With r2SCAN+U, we obtain for LiCoP$_{3}$O$_{9}$ (P2$_{1}$, monoclinic) (remark: the magnetic order is undecided) a largest atomic moment of 2.65 μB and a magnetisation of 0.22 T. Calculations on Ba$_{2}$CoSbO$_{6}$ (R$\bar{3}$m, rhombohedral) with DFT-r2SCAN yield a largest atomic moment of 2.95 μB, a magnetisation of 0.00 T and a size of the spin polarisation at Fermi level of 0.0 %.